DFT results

Formula & Symmetry & Case & Theory & Binding energy of the complex for Y$_{Hf}^{0}$ + H$_{i}^{+}$ → (Y$_{Hf}$–H$_{i}$)$^{+}$ (positive = bound) [eV] & Binding energy of the complex for Y$_{Hf}^{-}$ + H$_{i}^{+}$ → (Y$_{Hf}$–H$_{i}$)$^{0}$ (positive = bound) [eV] & Binding energy of the complex for Y$_{Hf}^{-}$ + H$_{i}^{-}$ → (Y$_{Hf}$–H$_{i}$)$^{2-}$ (positive = bound) [eV] \\
\hline
monoclinic HfO2 & P21/c & Y on Hf's site next to interstitial H & HSE06 & 0.20 & 0.40 & -0.08 \\